We ran r2SCAN on Mg2Zr7 (space group P-31m) and found that its enthalpy of formation is 0.1 eV/atom.